Computed values

compound & system & method & result \\
\hline
bare TiN(100) slab & recoil ejection of N from the surface, kick 50° from the outward normal at a random open azimuth to the N atom, which has 5 N-Ti bonds to the surface and is outermost, 0.71 nm² cell at 0 K, one trajectory after a recoil of 12.61 eV & r²SCAN molecular dynamics & E_kin,⊥ of the N atom at 68.26 fs 0.61 eV \\
bare β-Si3N4(10-10) & recoil ejection of N from the surface, one trajectory with 10.2 eV imparted along the outward normal to the topmost atom, N, held to the surface by 2 N-Si bonds, 1.32 nm² surface cell at 0 K & r²SCAN molecular dynamics & E_kin,⊥ of the N atom at 60.62 fs 1.00 eV \\